[mBEEF] BeCdSe2 [Cm]: calculated smallest direct gap = 2.220 eV
[MACE-MPA-0 (machine-learned potential)] ZnPtAl5 [P4/mmm]: lowest zone-center optical phonon frequency (negative if imaginary) = 69.66 cm-1